When the gas-phase dissociation LaCl3(NCMe) → LaCl2(NCMe) + Cl (NCMe: acetonitrile) is calculated with r2SCAN-D4//ωB97X-D3(BJ) (remark: not checked against measurements), the bond strength (BDE, 0 K) is 4.90 eV. When the reaction IrCl(CO)₃* + AlCl₃* → Ir(CO)₃* + AlCl₄* on the Al/Ir-terminated IrAl(110) surface is calculated with rev-vdW-DF2 (remark: this method missed its lab check; only an estimate, as no saddle converged; further bonds break past the saddle), the activation energy relative to the separately adsorbed reactants is 0.28 eV. When a knocked-on silicon atom in elemental silicon (space group Fd$\bar{3}$m, no. 227) (struck atom bonded to 4 Si, 15.7 eV transferred, single event, 144 atoms per cell, 0 K, initial momentum along [-1 -0.32 -0.49], 54° off the direction to a bonded atom, Si lying 4.5 Å downrange at a lateral offset of 0.6 Å) is calculated with r2SCAN molecular dynamics, the time of maximum E$_{pot}$ is 89.0 fs, the PKA displacement magnitude Δr at maximum E$_{pot}$ is 3.85 Å and the Si–Si distance of closest approach in the simulation cell is 1.89 Å. We ran PBEsol + non-self-consistent spin-orbit coupling on rescaled r2SCAN geometries on a free-standing (110) slab, 0.23 nm thick, of elemental tantalum (space group Im$\bar{3}$m, no. 229) (1 ML, T = 300 K, I ∥ [001]) (remark: not checked against measurements) and found that its ballistic Landauer conductance per unit width at μ − E$_F$ = -0.2 eV is 7.43 G₀/nm, its ballistic Landauer conductance per unit width at μ − E$_F$ = -0.1 eV is 5.81 G₀/nm, its ballistic Landauer conductance per unit width at μ − E$_F$ = +0.1 eV is 7.88 G₀/nm and its ballistic Landauer conductance per unit width at μ − E$_F$ = +0.2 eV is 7.93 G₀/nm. When an O atom (bonded to 3 In and 1 Ga; 2.54 Å from the defect) at an O vacancy holding one H (charge +1; as H on metal; the missing O was bonded to 2 In and 1 Ga; nearest metals In at 2.0 Å, In at 2.2 Å, Ga at 2.9 Å, In at 3.3 Å and In at 3.9 Å) in amorphous In-Ga-Zn-O (In:Ga:Zn = 4:1:1) is calculated with DFT (r2SCAN) (remark: not checked against measurements; a learned potential made the glass; includes a lasting rearrangement of the glass; without the cell's charged background, about 0.2 eV higher per unit of positive charge; with the core hole its sign may differ), the O 1s binding energy shift without final-state effects, relative to the O average in the defect-free film is 0.36 eV and the initial-state contribution to the O 1s binding energy shift, referenced to the same atom with no defect present is 0.42 eV. When missing oxygen atom in amorphous In-Ga-Zn oxide with In, Ga and Zn in the atomic ratio 1:4:1 (sample mean) is calculated with DFT (r2SCAN) (remark: a learned potential made the glass; not checked against measurements; the RPA puts such levels lower in energy), the +2/0 transition level depth below the conduction band edge, from the global-minimum site of each charge state is -0.12 eV. When the reaction Cl(g) → Cl(surface) on (2×2) phase of oxygen on Ru(0001) (0.25 monolayer, threefold hcp sites) after chlorine adsorption to a coverage of 4.0 atoms nm⁻² (1.01 nm^2 surface supercell) is calculated with rev-vdW-DF2//r2SCAN+rVV10 (remark: r2SCAN+rVV10 missed its lab check; a rebuilt layer, which a real surface needn't reach), the coverage-averaged reaction energy, 0 → this coverage is -3.53 eV. When a free pair of neutral carbon and lead atoms (lowest state identified, spin-unrestricted SCF) is calculated with scalar-relativistic r2SCAN, the ⟨S²⟩ at 1.1 Å is 0.00, the ⟨S²⟩ at 1.2 Å is 0.00, the ⟨S²⟩ at 1.3 Å is 0.00, the ⟨S²⟩ at 1.4 Å is 0.00, the ⟨S²⟩ at 1.5 Å is 0.00 and the ⟨S²⟩ at 1.6 Å is 0.00.